{"compound": "Mo(NtBu)2(NMe2)2 adsorbed on TiN(111), with a full layer of NH in the places of the next N", "system": "intact molecule, surface coverage 0.68 nm^-2", "method": "r2SCAN+rVV10", "remark": "not checked against measurements; an idealized termination", "adsorption energy (negative if bound) [eV]": -0.97}
{"compound": "aqueous conversion of [WOF3(H2O)2] (distorted octahedral, doublet) to [WOF3(H2O)] (square pyramidal, doublet)", "system": "balanced with H2O(l)", "method": "ωB97M-V/SMD//B3LYP-D4 with no outer waters", "remark": "not checked against measurements", "standard Gibbs energy change at 25 °C [kJ/mol]": 18.7}
{"compound": "baddeleyite-type HfO2", "system": "Au_{i} defect, charge +2, spin 1/2, about Ci symmetry, nucleus: O with 3 Hf at 2.03 to 2.14 Å, 4.75 Å from the atom with the most spin, mean of 2 alike", "method": "r2SCAN on HSE06 geometries", "remark": "this charge is never the stable one", "quadrupole coupling eQVzz/h of ¹⁷O [MHz]": 0.54, "net spin on the atom (in its Voronoi cell) [electrons]": 0.009}
{"compound": "pristine Mo(110)", "system": "reaction [C4H9S]* + MoOF4 → F* + [C4H9S]MoOF3* at a full inhibitor layer of butanethiol (bound by BuSH → C4H9S* + ½ H2; 5.9 per nm²), slab cell with a surface area of 1.54 nm²", "method": "optB88-vdW//r2SCAN+rVV10", "remark": "not checked against measurements; from a constrained structure, not a true saddle; the top may be a constrained point on the way into the layer", "transition-state energy (relative to the separated reactants) [eV]": 0.21}
{"compound": "gaseous In(OMe)2⁻", "system": "singlet, anion of: dimethoxoindium", "method": "ωB97X-D3(BJ)", "Hirshfeld charge on the In atom [e]": 0.06, "Hirshfeld charge on each methoxo ligand [e]": -0.53}
{"compound": "Ir(111) with 8.8 F/nm² on the terrace", "system": "etch step *IrF3 + *F → IrF4(g) (the Ir is an adatom, and takes F from the terrace), A = 1.02 nm² per surface cell", "method": "RPBE//r2SCAN+rVV10", "remark": "not checked against measurements", "activation barrier [eV]": 0.94, "reverse barrier (from the adsorbed products) [eV]": 0.20}
{"compound": "a-InGaZnO4 at a low density of 5.24 g/cm³", "system": "O atom (bonded to 1 In, 1 Ga and 2 Zn; 2.79 Å from the defect) at an O vacancy holding one H (charge +1; as H on metal; the missing O was bonded to 1 In, 1 Ga and 1 Zn; nearest metals Zn at 1.9 Å, In at 2.2 Å, Zn at 2.7 Å, Ga at 2.9 Å and In at 3.2 Å)", "method": "DFT (r2SCAN)", "remark": "not checked against measurements; a learned potential made the glass; without the cell's charged background, about 0.2 eV higher per unit of positive charge; with the core hole its sign may differ", "initial-state O 1s binding-energy shift (relative to its element's mean in the defect-free film) [eV]": 0.60, "initial-state O 1s binding-energy shift (relative to the same atom without the defect) [eV]": 0.10}
{"compound": "AlCu3", "space_group": "Pmmn, orthorhombic", "system": "V_CuV_Al, with b the longer of the a and b axes", "method": "RPBE", "remark": "the same calculation in r2SCAN missed its lab check on diffusion in compounds; its lowest form is 2 × Cu vacancy plus Cu on Al's site", "effective formation energy (stoichiometric crystal at 300 °C) [eV]": 2.03}
{"compound": "Ni-terminated fluorite NiSi2(100) with a flat, clean surface", "system": "primitive 2D unit cell of the surface", "method": "PBEsol + Boltzmann transport", "remark": "the same calculation in r2SCAN missed its lab check on pure metals", "diffuseness 1 - p of electron scattering (share of drift momentum lost, 0 if specular)": 0.164, "added resistivity times thickness per surface of a thick film [μΩ cm nm]": 3.08, "diffuseness 1 - p of electron scattering (share of drift momentum lost, 0 if specular) (before relaxation)": 0.227, "added resistivity times thickness per surface of a thick film (if it were fully diffuse) [μΩ cm nm]": 18.72}
{"compound": "amorphous ternary oxide containing indium and zinc in a mole ratio of 1 to 3", "system": "O atom (bonded to 1 In and 3 Zn at 1.91 to 2.11 Å), pristine structure from quench run 3", "method": "LAK on r2SCAN geometries", "remark": "such values missed their lab check; a learned potential made the glass", "quadrupole coupling C_Q of ¹⁷O [MHz]": 2.11}
{"compound": "gaseous SiFBr⁻", "system": "doublet, anion of: bromofluorosilylene", "method": "ωB97X-D3(BJ)", "harmonic wavenumber (mode 1 of 3 in ascending order) [cm-1]": 178, "harmonic wavenumber (mode 2 of 3 in ascending order) [cm-1]": 311, "harmonic wavenumber (mode 3 of 3 in ascending order) [cm-1]": 708}
{"compound": "Si2ON2", "space_group": "Cmc21", "system": "interstitial Cr", "method": "DD-RSH-CAM", "remark": "a lower state may be missing; less sure for a partly filled d or f shell; the host's gap may be too wide; this method missed its lab check", "transition level above valence band (+2/+1) [eV]": 3.27, "transition level below conduction band (+2/+1) [eV]": 4.84, "transition level above valence band (+1/-1) [eV]": 6.48, "transition level below conduction band (+1/-1) [eV]": 1.63, "transition level above valence band (-1/-3) [eV]": 7.75, "transition level below conduction band (-1/-3) [eV]": 0.36}